Q: What does HSE06 give for intermetallic AlCo (Pnma, No. 62)?
A: The calculated band gap is 0.00 eV.
In experiments on AlCo (Pm-3m), the band gap is 0 eV (metallic, no gap).